Computed values

When RbAgH2 (I-42d) is calculated with DFT (r2SCAN), the ρ is 4.64 g cm⁻³ and the cohesive energy per atom is 2.19 eV per atom. When RbLaPt4 (Pmma, #51) is calculated with r²SCAN+rVV10, the ρ is 13.82 g cm⁻³, the E_compound − E_competing phases is 18 meV per atom, the cohesive energy per atom is 5.65 eV per atom and the density of states at the Fermi level is 0.43 per eV per atom. When ThRhSn (P-62m, #189) is calculated with DFT (r2SCAN), the ρ is 11.11 g cm⁻³, the E_compound − E_competing phases is -112 meV per atom, the cohesive energy per atom is 5.83 eV per atom and the density of states at the Fermi level is 0.23 per eV per atom. When β-zirconium monosilicide is calculated with DFT (PBE), the ρ is 5.59 g cm⁻³, the E_compound − E_competing phases is -93 meV per atom, the cohesive energy per atom is 6.32 eV per atom and the density of states at the Fermi level is 0.26 per eV per atom. Experiment gives ZrSi (B27 orthorhombic, Pnma) a density of 5.56 g/cm³. We ran r²SCAN+rVV10 on thorium tritelluride (P21/m, #11) and found that its ρ is 7.15 g cm⁻³, its E_compound − E_competing phases is -24 meV per atom and its cohesive energy per atom is 4.61 eV per atom. Experimentally, ThTe3 (P21/m) has a density of 7.4 g/cm³ (monoclinic, pycnometric). When iridium diboride (C2/m, #12) is calculated with r²SCAN+rVV10, the ρ is 12.57 g cm⁻³, the cohesive energy per atom is 6.78 eV per atom and the density of states at the Fermi level is 0.34 per eV per atom. We ran DFT (r2SCAN) on TlTiSbO6 (P312, #149) and found that its ρ is 7.07 g cm⁻³, its E_compound − E_competing phases is 31 meV per atom and its cohesive energy per atom is 4.84 eV per atom. We ran DFT (r2SCAN) on pyrochlore-type lead titanate and found that its ρ is 7.48 g cm⁻³, its E_compound − E_competing phases is 209 meV per atom, its cohesive energy per atom is 5.54 eV per atom and its density of states at the Fermi level is 0.41 per eV per atom. Measurements on PbTiO3 (tetragonal perovskite, P4mm) find a density of 7.97 g/cm³. When BaIn (Pm-3m) is calculated with DFT (r2SCAN), the ρ is 5.40 g cm⁻³. When LiCaAlF6 (P-31c) is calculated with DFT (r2SCAN), the ρ is 3.00 g cm⁻³, the E_compound − E_competing phases is -20 meV per atom and the cohesive energy per atom is 5.26 eV per atom. As measured, it has a density of 2.99 g/cm³ (trigonal, 300 K). When bismuth sulfobromide (Pnma, #62) is calculated with r²SCAN+rVV10, the ρ is 6.09 g cm⁻³ and the cohesive energy per atom is 2.98 eV per atom. As measured, it has a density of 6.83 g/cm³ (298 K, X-ray). When zinc hexafluorostannate (R-3, #148) is calculated with r²SCAN+rVV10, the ρ is 4.89 g cm⁻³, the E_compound − E_competing phases is -73 meV per atom and the cohesive energy per atom is 4.03 eV per atom. We ran DFT (r2SCAN) on Bi2ScO4Br (P4/mmm, #123) and found that its ρ is 7.64 g cm⁻³, its E_compound − E_competing phases is 32 meV per atom and its cohesive energy per atom is 4.71 eV per atom. When barium tetrafluorostannate (P4/nmm, #129) is calculated with r²SCAN+rVV10, the ρ is 5.49 g cm⁻³, the E_compound − E_competing phases is -40 meV per atom and the cohesive energy per atom is 4.93 eV per atom. In experiments on it, the density is 5.15 g/cm³ (tetragonal, X-ray density). When ScAgPb (P63mc, #186) is calculated with DFT (r2SCAN), the ρ is 8.81 g cm⁻³, the E_compound − E_competing phases is 22 meV per atom, the cohesive energy per atom is 3.57 eV per atom and the density of states at the Fermi level is 0.18 per eV per atom. When Ac2SbTe (P4/mmm) is calculated with DFT (r2SCAN), the ρ is 7.59 g cm⁻³, the E_compound − E_competing phases is 9 meV per atom, the cohesive energy per atom is 4.65 eV per atom and the density of states at the Fermi level is 0.38 per eV per atom. When Gd5Ni3 (I4/mcm) is calculated with DFT (r2SCAN), the ρ is 8.68 g cm⁻³, the E_compound − E_competing phases is 47 meV per atom, the cohesive energy per atom is 4.45 eV per atom and the density of states at the Fermi level is 0.87 per eV per atom. We ran DFT (r2SCAN) on AgAuS2 (P21/c, #14) and found that its ρ is 7.48 g cm⁻³, its E_compound − E_competing phases is 24 meV per atom and its cohesive energy per atom is 3.15 eV per atom. When K2HfI6 (R-3, #148) is calculated with r²SCAN+rVV10, the ρ is 4.60 g cm⁻³, the E_compound − E_competing phases is 18 meV per atom and the cohesive energy per atom is 3.25 eV per atom. We ran DFT (r2SCAN) on TiPt3 (P63/mmc) and found that its ρ is 17.44 g cm⁻³, its E_compound − E_competing phases is 14 meV per atom, its cohesive energy per atom is 6.34 eV per atom and its density of states at the Fermi level is 0.24 per eV per atom. We ran DFT (r2SCAN) on LaPd2Si (Pnma, #62) and found that its ρ is 8.21 g cm⁻³, its E_compound − E_competing phases is 17 meV per atom, its cohesive energy per atom is 5.14 eV per atom and its density of states at the Fermi level is 0.39 per eV per atom. We ran r²SCAN+rVV10 on Zn3Te2Br2 (P-4m2, #115) and found that its ρ is 5.11 g cm⁻³ and its cohesive energy per atom is 2.56 eV per atom. When SrAg2Ge2 (I4/mmm) is calculated with DFT (PBE), the ρ is 6.74 g cm⁻³, the E_compound − E_competing phases is -49 meV per atom, the cohesive energy per atom is 3.17 eV per atom and the density of states at the Fermi level is 0.31 per eV per atom. When Ba3AuN (Pm-3m, #221) is calculated with r²SCAN+rVV10, the ρ is 6.44 g cm⁻³, the E_compound − E_competing phases is 153 meV per atom, the cohesive energy per atom is 3.59 eV per atom and the density of states at the Fermi level is 0.79 per eV per atom. When NiCuSb2 (Pnnm, #58) is calculated with DFT (r2SCAN), the ρ is 8.36 g cm⁻³, the E_compound − E_competing phases is 47 meV per atom, the cohesive energy per atom is 3.51 eV per atom and the density of states at the Fermi level is 0.48 per eV per atom. When ScNiAl2 (Cmcm, #63) is calculated with DFT (r2SCAN), the ρ is 4.15 g cm⁻³, the E_compound − E_competing phases is -51 meV per atom, the cohesive energy per atom is 4.65 eV per atom and the density of states at the Fermi level is 0.40 per eV per atom. When MgSb2Te4 (C2/m, #12) is calculated with r²SCAN+rVV10, the ρ is 5.66 g cm⁻³, the E_compound − E_competing phases is 18 meV per atom and the cohesive energy per atom is 2.83 eV per atom. When TiGeSb (Pnma, #62) is calculated with DFT (r2SCAN), the ρ is 7.06 g cm⁻³, the E_compound − E_competing phases is 43 meV per atom, the cohesive energy per atom is 4.10 eV per atom and the density of states at the Fermi level is 0.52 per eV per atom. We ran DFT (r2SCAN) on NpSn2Ge (P4/mmm, #123) and found that its ρ is 9.66 g cm⁻³, its cohesive energy per atom is 4.01 eV per atom and its density of states at the Fermi level is 0.619 per eV per atom. When delafossite CuCoO2 is calculated with DFT (r2SCAN), the ρ is 6.56 g cm⁻³, the E_compound − E_competing phases is -61 meV per atom and the cohesive energy per atom is 4.69 eV per atom. We ran r²SCAN+rVV10 on BaGaGe (P63/mmc, #194) and found that its ρ is 5.68 g cm⁻³, its E_compound − E_competing phases is -6 meV per atom, its cohesive energy per atom is 3.77 eV per atom and its density of states at the Fermi level is 0.41 per eV per atom. When LaPdCu4 (Cmmm, #65) is calculated with DFT (r2SCAN), the ρ is 8.68 g cm⁻³, the E_compound − E_competing phases is -12 meV per atom, the cohesive energy per atom is 4.25 eV per atom and the density of states at the Fermi level is 0.48 per eV per atom.